Simulation summary

| Formula | Symmetry | Case | Theory | Remark | Surface energy σ [J/m^2] |
|---|---|---|---|---|---|
| Nb8Ni | I4/mmm, No. 139 | (110)-oriented surface, 20.3 Å film | r2SCAN+rVV10 | - | 2.75 |
| Rb2MoO2S2 | C2/c, No. 15 | (001)-oriented surface, 4.2 Å film | PET-OMAD-S (machine-learned potential) | - | 0.13 |
| Ni3AgAl4 | P4/mmm, No. 123 | (110)-oriented surface, 6.1 Å film | LDA | doubtful: it includes the strain energy of another functional's geometry | 1.75 |
| CdSe (cadmium(II) selenide) | P42/mnm, No. 136 | (001)-oriented surface, 10.8 Å film | PET-MAD-S 1.6 (machine-learned potential) | - | 0.39 |